YThAsO2 (C2/m) / r²SCAN+rVV10 / magnetic moment: 0.00 μB/atom
Ba6SrCuSn8O24 (Cmcm) / r²SCANh (remark: the magnetic order is undecided) / magnetic moment: 0.03 μB/atom
Sr8Ca7PdO16 (Cmcm) / DFT (r2SCAN) / magnetic moment: 0.00 μB/atom
VTe3 (Cmcm) / r²SCAN+rVV10 / magnetic moment: 0.00 μB/atom
LuNb3O6 (P63/mcm) / DFT (r2SCAN) / magnetic moment: 0.00 μB/atom
TaMo4Si (P42/mmc) / DFT (r2SCAN) / magnetic moment: 0.00 μB/atom
NaU2Hf4P7 (P-6m2) / DFT (r2SCAN) (remark: the magnetic order is undecided) / magnetic moment: 0.00 μB/atom
YPbSnGe (Cmcm) / DFT (LDA) / magnetic moment: 0.00 μB/atom
SrMg4Ge3 (P4/mmm) / DFT (r2SCAN) / magnetic moment: 0.00 μB/atom
La3Bi5O12 (P-1) / r²SCANh / magnetic moment: 0.00 μB/atom
Li14Pt5B10C10 (P3m1) / r²SCAN+D4 / magnetic moment: 0.01 μB/atom
Ti2CN (I41/amd) / DFT (r2SCAN) / magnetic moment: 0.00 μB/atom
LiAlF4 (P21/c) / DFT (r2SCAN) / magnetic moment: 0.00 μB/atom
Ba3MgAs2F2 (P-1) / DFT (r2SCAN) / magnetic moment: 0.00 μB/atom
Ca2AuGe3 (Fmmm) / DFT (r2SCAN) / magnetic moment: 0.00 μB/atom
SmThGe2 (Cmcm) / DFT (r2SCAN) (remark: 4f moments left out) / magnetic moment: 0.00 μB/atom
LiHf2ZrRu2Ir3Al2Si (Imm2) / DFT (r2SCAN) / magnetic moment: 0.00 μB/atom
Co3Si5 (R-3m) / DFT (r2SCAN) / magnetic moment: 0.00 μB/atom
Ba2PdGeO6 (Fm-3m) / r²SCAN+rVV10 / magnetic moment: 0.00 μB/atom
La3Co4Si4I (I-4m2) / DFT (r2SCAN) / magnetic moment: 0.00 μB/atom
NbFeAl (Imma) / DFT (r2SCAN) / magnetic moment: 0.00 μB/atom
KSc2Hf5N8 (R-3m) / DFT (r2SCAN) / magnetic moment: 0.00 μB/atom
Ga7NbO12 (P-1) / DFT (r2SCAN) / magnetic moment: 0.00 μB/atom
Sc2MoO6 (P321) / DFT (r2SCAN) / magnetic moment: 0.00 μB/atom